Calculated properties

With r²SCAN+rVV10, we obtain for the (110) surface plane of Ba2 Bi1 Sb2 (space group Immm) (Sb termination above 2 Ba) a WF of 3.80 eV.
Calculations on the (130) surface plane of Cl2 Hg5 O4 (space group Ibam) (Cl (out of Hg2Cl) termination above Cl, HgO2, 2 O, Hg, 2 Hg (out of Hg2Cl) and 2 Hg) with DFT (r2SCAN) yield an occupied surface-state energy referenced to the valence band top of 0.13 eV and a direction-averaged surface stress (tensile positive) of 0.7 N/m.
With hybrid DFT (HSE06), we obtain for a C-for-O substitution in O1-NiO2 (remark: further charges may be stable) an acceptor ionization energy (0/-1) of 1.60 eV and a (0/-1) defect level below the bottom of the conduction band of 0.89 eV.
With DFT (r2SCAN), we obtain for a random alloy of Ag0.267Pt0.733S (space group P42/mmc) a formation energy per atom of -0.39 eV atom⁻¹.